Calculated properties

formula	symmetry	case	theory	remark	result
WCu4	No. 166	-	GGA-PBEsol	-	density of states within about 0.2 eV of the Fermi energy 0.428 states/eV per atom; second-order elastic constant C11 234.1 GPa; second-order elastic constant C12 220.3 GPa; second-order elastic constant C13 118.8 GPa; second-order elastic constant C33 301.5 GPa; second-order elastic constant C44 64.76 GPa
Ag4Zn2InGa	Cmmm	-	rMS-RPBEl	-	density of states within about 0.2 eV of the Fermi energy 0.282 states/eV per atom
CaMg2PdPt	No. 63	-	HSE06	doubtful	density of states within about 0.2 eV of the Fermi energy 0.269 states/eV per atom
Ga5N2Sb3	No. 160	-	GGA-PBEsol	-	density of states within about 0.2 eV of the Fermi energy 0.174 states/eV per atom
GeP	No. 187	-	r2SCAN+D3(BJ)	-	density of states within about 0.2 eV of the Fermi energy 0.356 states/eV per atom; ⟨vF⟩ 11.54 10⁵ m/s; total-energy difference E − E_P-3m1 340.7 meV per atom
LaCoO3	No. 74	-	AM05	-	density of states within about 0.2 eV of the Fermi energy 0.633 states/eV per atom
Sc4BiTe4	No. 12	-	TPSS	-	density of states within about 0.2 eV of the Fermi energy 0.363 states/eV per atom
AuGeTe4	No. 12	+1.2% biaxial strain in the (010) plane	BEEF-vdW	-	density of states within about 0.2 eV of the Fermi energy 0.532 states/eV per atom; strain energy 0.932 meV per atom; mean biaxial stress (tension positive) 0.376 GPa
ordered Mo0.5W0.5C	No. 194	-	HSE06	-	density of states within about 0.2 eV of the Fermi energy 0.229 states/eV per atom
Au2AgIn2Sn	No. 115	-	GGA-PBEsol	-	density of states within about 0.2 eV of the Fermi energy 0.338 states/eV per atom; modulus of rigidity (Hill average) 14.44 GPa; Hill-averaged Young's modulus 40.90 GPa; second-order elastic constant C11 106.7 GPa; second-order elastic constant C12 72.22 GPa; second-order elastic constant C13 69.73 GPa
TiWGe2Si2	No. 5	-	r2SCAN+rVV10+SOC	-	density of states within about 0.2 eV of the Fermi energy 0.315 states/eV per atom
SrCdSi	No. 119	on the lattice of SrAgSi	GGA-PBEsol	-	density of states within about 0.2 eV of the Fermi energy 0.511 states/eV per atom; direction-averaged Drude plasma frequency 3.169 eV; intraband plasma frequency ωp (E ∥ ab) 3.472 eV; Drude plasma frequency for light polarized along c 2.454 eV; ρ × λ (directional average) 22.41 10⁻¹⁶ Ω m²; basal-plane ρλ 18.28 10⁻¹⁶ Ω m²